r²SCAN predicts that SrLi2SiO4 (space group I-42m) has an electron density-of-states effective mass of 0.51 m_e, an effective density of states in the conduction band at 300 K of 9.1e+18 cm⁻³, an energy separation to the next conduction band of 0.86 eV, a valence-band hole effective mass of 3.1 m_e, a hole DOS effective mass of 4.4 m_e and a hole effective density of states (Nv) at 300 K of 2.3e+20 cm⁻³.